| formula | system | functional | remark | result |
|---|---|---|---|---|
| amorphous InGaZnO<sub>4</sub> with 6.9 OH groups/nm² | surface O atom (bonded to H and In, and to Al of the adsorbate; 0.4 Å above the adsorbate-free surface's top heavy atom) beside the adsorbed product of the step O-AlMeCl* + H2O → O-AlCl(OH)* + CH4 (earlier: AlMe2Cl monomer binds at O-H and loses Me as CH4), θ = 0.86 nm⁻² | r2SCAN ΔSCF on r2SCAN+rVV10 geometries | its lab check passed, but had no case like this; one small patch, and a learned potential made the glass; the surface is metastable, as it has a lower form; the product may have lower forms | BE(O 1s) relative to E<sub>vac</sub> of the surface prior to adsorption (single-line experimental calibration) 537.84 eV; O 1s BE shift from the substrate signal 3.29 eV; ΔBE_initial(O 1s) vs. substrate peak 1.58 eV; final-state term of ΔE<sub>B</sub>(O 1s) relative to the substrate peak 1.71 eV |
| bare (110)-oriented tungsten surface | O atom (in CO; bonded to C, and to 2 W of the surface) of the adsorbed product of the step Mo(CO)6 → Mo(CO)5* + CO*, θ = 0.88 nm⁻² | RPBE ΔSCF on r2SCAN+rVV10 geometries | its lab check passed, but had no case like this; the product may have lower forms | binding energy of the O 1s photoemission line (zero at the Fermi level, calibrated using one measured line) 531.84 eV |
| clean m-HfO<sub>2</sub>(-111) | surface O atom (bonded to 2 Hf, and to Mo of the adsorbate; 0.2 Å above the adsorbate-free surface's top heavy atom) beside the adsorbed product of the step MoO2Cl2 → MoO2Cl* + Cl*, θ = 0.76 nm⁻² | HSE06 ΔSCF on r2SCAN+rVV10 geometries | its lab check passed, but had no case like this; the product may have lower forms | BE(O 1s) relative to E<sub>vac</sub> of the surface prior to adsorption (single-line experimental calibration) 536.55 eV; O 1s BE shift from the substrate signal 1.06 eV |
| CH<sub>3</sub>-terminated amorphous SiO<sub>2</sub> (4.1 Si-CH<sub>3</sub> nm⁻²) | O atom (in C3H6O2; bonded to C, and to Si of the surface) of reacted EtCOOH (turned into C4H9O2 (with CH3 from the slab, on Si)), θ = 0.69 nm⁻² | r2SCAN ΔSCF on r2SCAN+rVV10 geometries | its lab check passed, but had no case like this; one small patch, and a learned potential made the glass; other products may be lower | BE(O 1s) relative to E<sub>vac</sub> of the surface prior to adsorption (single-line experimental calibration) 537.01 eV; O 1s BE shift from the substrate signal -0.32 eV; ΔBE_initial(O 1s) vs. substrate peak -0.29 eV; final-state term of ΔE<sub>B</sub>(O 1s) relative to the substrate peak -0.03 eV |